HSE06 on r2SCAN geometries run on amorphous Ga-Zn-O with Ga:Zn = 5:1, O atom (bonded to 2 Ga and 1 Zn; 2.80 Å from the defect) at an O vacancy holding one H (charge +1; as H on metal; the missing O was bonded to 3 Ga; nearest metals Ga at 1.7 Å, Ga at 1.8 Å, Ga at 2.6 Å, Ga at 3.3 Å and Ga at 3.4 Å) (remark: such values missed their lab check; a learned potential made the glass; includes a lasting rearrangement of the glass) finished: quadrupole coupling C_Q of ¹⁷O = 5.92 MHz
LAK on r2SCAN geometries run on amorphous In-Zn oxide (In:Zn = 1:2), O atom (bonded to 2 In and 2 Zn; 3.00 Å from the defect) at an O vacancy holding one H (charge +1; as H on metal; the missing O was bonded to 5 Zn; nearest metals Zn at 1.9 Å, Zn at 2.0 Å, Zn at 2.1 Å, Zn at 2.4 Å and Zn at 2.5 Å) (remark: such values missed their lab check; a learned potential made the glass) finished: quadrupole coupling C_Q of ¹⁷O = -2.91 MHz
LAK on r2SCAN geometries run on amorphous In-Zn-O with In:Zn = 1:1, O atom (neighbours Zn at 1.96 Å (which has 4 O), In at 2.11 Å (5 O), In at 2.17 Å (4 O), In at 2.37 Å (6 O); 2.52 Å from the defect) at an O vacancy (charge +2; the missing O was bonded to 4 In; nearest metals In at 2.2 Å, In at 2.3 Å, In at 2.4 Å, In at 2.8 Å and Zn at 3.2 Å) (remark: such values missed their lab check; a learned potential made the glass) finished: quadrupole coupling C_Q of ¹⁷O = -2.56 MHz, field-gradient asymmetry η = 0.66
LAK on r2SCAN geometries run on amorphous In-Zn-O with In:Zn = 5:1, O atom (bonded to 4 In; 2.83 Å from the defect) at interstitial H (charge -1; as H on metal; nearest metals In at 1.9 Å, In at 2.0 Å, In at 2.9 Å, In at 3.1 Å and In at 3.3 Å) (remark: such values missed their lab check; a learned potential made the glass; usually not the lowest form at this charge; includes a lasting rearrangement of the glass) finished: quadrupole coupling C_Q of ¹⁷O = -1.92 MHz
HSE06 on r2SCAN geometries run on amorphous In-Ga-O with In:Ga = 1:2, O atom (bonded to 2 In and 1 Ga; 2.79 Å from the defect) at an O vacancy holding two H (charge 0; as two H on metals; the missing O was bonded to 1 In and 2 Ga; nearest metals Ga at 2.0 Å, Ga at 2.2 Å, In at 2.3 Å, Ga at 2.8 Å and Ga at 3.5 Å) (remark: such values missed their lab check; a learned potential made the glass) finished: quadrupole coupling C_Q of ¹⁷O = 4.90 MHz
r2SCAN run on amorphous In-Ga-Zn oxide (In:Ga:Zn = 3:2:1), O atom (bonded to 2 In and 2 Ga; 2.62 Å from the defect) at an O vacancy holding one H (charge -1; as H on metal; the missing O was bonded to 2 In, 1 Ga and 1 Zn; nearest metals Ga at 1.9 Å, Zn at 2.1 Å, In at 2.2 Å, In at 2.4 Å and In at 3.6 Å) (remark: such values missed their lab check; a learned potential made the glass; it may ionize in a larger cell; metals trap two of the electrons, and in HSE06 such forms are almost never as stable as charge +1) finished: quadrupole coupling C_Q of ¹⁷O = -2.00 MHz, field-gradient asymmetry η = 0.29
r2SCAN with semicore states run on non-crystalline In₂O₃, O atom (bonded to 4 In at 2.09 to 2.26 Å), no defects, quench #7 (remark: such values missed their lab check; a learned potential made the glass) finished: quadrupole coupling C_Q of ¹⁷O = 2.46 MHz
LAK on r2SCAN geometries run on amorphous In-Ga-O with In:Ga = 1:5, O atom (bonded to 1 In and 3 Ga at 1.86 to 2.60 Å), no defects, quench #3 (remark: such values missed their lab check; a learned potential made the glass; the sign means little, as η is near 1) finished: quadrupole coupling C_Q of ¹⁷O = 3.20 MHz
r2SCAN with semicore states run on amorphous oxide with a metal composition of In:Ga:Zn = 1:2:1, O atom (bonded to 3 In and 1 Ga at 1.86 to 2.29 Å), no defects, quench #8 (remark: such values missed their lab check; a learned potential made the glass) finished: quadrupole coupling C_Q of ¹⁷O = 1.70 MHz
HSE06 on r2SCAN geometries run on amorphous oxide with a metal composition of In:Ga:Zn = 3:1:1, O atom (bonded to 1 In and 3 Zn; 2.17 Å from the defect) at interstitial H (charge -1; as a hydroxyl; nearest metals Zn at 2.4 Å, Zn at 2.7 Å, In at 2.7 Å, In at 2.9 Å and In at 2.9 Å) (remark: such values missed their lab check; a learned potential made the glass; metals trap two of the electrons, and in HSE06 such forms are almost never as stable as charge +1; includes a lasting rearrangement of the glass; the sign means little, as η is near 1) finished: quadrupole coupling C_Q of ¹⁷O = -1.13 MHz
HSE06 on r2SCAN geometries run on amorphous In-Ga-Zn oxide (In:Ga:Zn = 1:4:1), O atom (bonded to 2 Ga and 1 Zn; 2.56 Å from the defect) at interstitial H (charge +1; as a hydroxyl; nearest metals Ga at 2.2 Å, Zn at 2.4 Å, Ga at 2.7 Å, In at 2.8 Å and In at 2.9 Å) (remark: such values missed their lab check; a learned potential made the glass) finished: quadrupole coupling C_Q of ¹⁷O = 3.89 MHz
LAK on r2SCAN geometries run on amorphous oxide with a metal composition of In:Ga:Zn = 2:3:1, O atom (bonded to 1 In and 3 Ga; 3.08 Å from the defect) at interstitial H (charge +1; as a hydroxyl; nearest metals Zn at 2.5 Å, In at 2.7 Å, Zn at 2.7 Å, In at 2.8 Å and Ga at 3.1 Å) (remark: such values missed their lab check; a learned potential made the glass; includes a lasting rearrangement of the glass) finished: quadrupole coupling C_Q of ¹⁷O = -1.61 MHz
LAK on r2SCAN geometries run on amorphous In-Zn oxide (In:Zn = 2:1), O atom (bonded to 3 In and 1 Zn; 2.90 Å from the defect) at an O vacancy holding one H (charge -1; as H on metal; the missing O was bonded to 3 In and 1 Zn; nearest metals In at 1.8 Å, In at 2.3 Å, Zn at 2.7 Å, In at 3.7 Å and In at 3.8 Å) (remark: such values missed their lab check; a learned potential made the glass; it may ionize in a larger cell; metals trap two of the electrons, and in HSE06 such forms are almost never as stable as charge +1; the sign means little, as η is near 1) finished: quadrupole coupling C_Q of ¹⁷O = 1.30 MHz
r2SCAN run on amorphous oxide with a metal composition of In:Ga:Zn = 1:3:2, O atom (bonded to 4 Zn; 3.44 Å from the defect) at an O vacancy (charge 0; the missing O was bonded to 1 In, 2 Ga and 1 Zn; nearest metals In at 1.6 Å, Ga at 2.0 Å, Zn at 2.1 Å, Ga at 2.2 Å and Zn at 3.6 Å) (remark: such values missed their lab check; a learned potential made the glass) finished: quadrupole coupling C_Q of ¹⁷O = -2.16 MHz, field-gradient asymmetry η = 0.15
LAK on r2SCAN geometries run on amorphous In-Ga-O with In:Ga = 3:1, O atom (bonded to 2 In and 1 Ga at 1.82 to 2.30 Å), no defects, quench #8 (remark: such values missed their lab check; a learned potential made the glass) finished: quadrupole coupling C_Q of ¹⁷O = 4.43 MHz
r2SCAN run on amorphous Ga-Zn-O with Ga:Zn = 2:1, O atom (bonded to 3 Ga; 1.74 Å from the defect) at interstitial H (charge +1; as a hydroxyl; nearest metals Zn at 2.4 Å, Ga at 2.5 Å, Ga at 2.8 Å, Ga at 2.8 Å and Ga at 2.9 Å) (remark: such values missed their lab check; a learned potential made the glass; includes a lasting rearrangement of the glass) finished: quadrupole coupling C_Q of ¹⁷O = 4.17 MHz, field-gradient asymmetry η = 0.36
r2SCAN with semicore states run on amorphous In-Zn oxide (In:Zn = 1:5), O atom (bonded to 1 In and 3 Zn at 1.95 to 2.11 Å), defect-free, quenched sample 6 (remark: such values missed their lab check; a learned potential made the glass) finished: quadrupole coupling C_Q of ¹⁷O = -2.71 MHz
LAK on r2SCAN geometries run on amorphous In-Ga-O with In:Ga = 1:1, O atom (bonded to 1 In and 2 Ga at 1.85 to 2.11 Å), no defects, quench #7 (remark: such values missed their lab check; a learned potential made the glass) finished: quadrupole coupling C_Q of ¹⁷O = 5.76 MHz
LAK on r2SCAN geometries run on non-crystalline Ga₂O₃, O atom (bonded to 3 Ga; 2.41 Å from the defect) at an O vacancy (charge 0; the missing O was bonded to 3 Ga; nearest metals Ga at 1.4 Å, Ga at 1.8 Å, Ga at 2.2 Å, Ga at 2.8 Å and Ga at 3.0 Å) (remark: such values missed their lab check; a learned potential made the glass) finished: quadrupole coupling C_Q of ¹⁷O = 4.47 MHz
HSE06 on r2SCAN geometries run on amorphous Ga-Zn-O with Ga:Zn = 1:5, O atom (bonded to 1 Ga and 3 Zn; 3.96 Å from the defect) at an O vacancy (charge 0; the missing O was bonded to 1 Ga and 3 Zn; nearest metals Ga at 1.6 Å, Zn at 1.7 Å, Zn at 2.6 Å, Zn at 2.8 Å and Ga at 3.2 Å) (remark: such values missed their lab check; a learned potential made the glass) finished: quadrupole coupling C_Q of ¹⁷O = -2.71 MHz
HSE06 on r2SCAN geometries run on amorphous oxide with a metal composition of In:Ga:Zn = 1:1:4, O atom (bonded to 4 Zn; 2.65 Å from the defect) at interstitial H (charge -1; as H on metal; nearest metals Zn at 1.9 Å, In at 1.9 Å, Zn at 2.2 Å, Zn at 2.5 Å and Zn at 3.2 Å) (remark: such values missed their lab check; a learned potential made the glass; usually not the lowest form at this charge; includes a lasting rearrangement of the glass) finished: quadrupole coupling C_Q of ¹⁷O = 1.55 MHz
r2SCAN with semicore states run on amorphous Ga-Zn oxide (Ga:Zn = 1:1), O atom (bonded to 2 Ga and 1 Zn at 1.84 to 1.96 Å), defect-free, quenched sample 6 (remark: such values missed their lab check; a learned potential made the glass) finished: quadrupole coupling C_Q of ¹⁷O = 4.62 MHz
HSE06 on r2SCAN geometries run on amorphous oxide with a metal composition of In:Ga:Zn = 4:1:1, O atom (bonded to 4 In; 2.89 Å from the defect) at interstitial H (charge -1; as a hydroxyl; nearest metals Ga at 2.4 Å, In at 2.7 Å, In at 2.7 Å, In at 2.9 Å and In at 3.1 Å) (remark: such values missed their lab check; a learned potential made the glass; metals trap two of the electrons, and in HSE06 such forms are almost never as stable as charge +1; includes a lasting rearrangement of the glass) finished: quadrupole coupling C_Q of ¹⁷O = -2.71 MHz
r2SCAN run on amorphous In-Zn-O with In:Zn = 1:3, O atom (bonded to 1 In and 2 Zn; 3.93 Å from the defect) at an O vacancy with one H 3.4 Å away (charge -1; as H on metal; the missing O was bonded to 4 Zn; the metals nearest to the vacant site are In at 1.8 Å, Zn at 1.9 Å, Zn at 1.9 Å, Zn at 2.7 Å and Zn at 3.1 Å) (remark: such values missed their lab check; a learned potential made the glass; it may ionize in a larger cell; metals trap two of the electrons, and in HSE06 such forms are almost never as stable as charge +1; the sign means little, as η is near 1) finished: quadrupole coupling C_Q of ¹⁷O = 2.59 MHz, field-gradient asymmetry η = 0.94